Calculated properties

Formula, Case, Theory, Remark, Quadrupole coupling C_Q of ¹¹⁵In [MHz]
low-density a-InGaZnO4 (ρ = 4.75 g/cm³), "In atom (bonded to 6 O; to 5 O without the defect; 3.37 Å from the defect) at interstitial H (charge -1; as a hydroxyl; nearest metals Ga at 2.4 Å, Ga at 2.5 Å, Zn at 2.5 Å, Zn at 3.2 Å and In at 3.4 Å)", HSE06 on r2SCAN geometries, "such values missed their lab check, which had only other elements; a learned potential made the glass; metals trap two of the electrons, and in HSE06 such forms are almost never as stable as charge +1; includes a lasting rearrangement of the glass", 285